Computed values

Calculations on zinc monosulfide (P6<sub>3</sub>/mmc) with PBEsol yield a theoretical direct band gap of 1.751 eV. In the lab, ZnS (sphalerite, F-43m) shows a band gap of 3.54 eV (298 K).

With rev-vdW-DF2, we obtain for GaB2N3 (Cmcm) a cell volume per atom of 10.0 Å3/atom.

With PBE+U, we obtain for CdCo<sub>3</sub>Mn<sub>4</sub>O<sub>12</sub> (Im-3) a cell volume per atom of 10.2 Å3/atom.

Calculations on BaCaTi<sub>2</sub>O<sub>6</sub> (Amm2) (biaxially strained by -0.5% in the (001) plane) with rigid-ion Morse (force field) (remark: doubtful) yield an E<sub>strained</sub> − E<sub>unstrained</sub> of 0.677 meV per atom and an average in-plane stress (σ<sub>xx</sub> + σ<sub>yy</sub>)/2 (tensile > 0) of -1.802 GPa.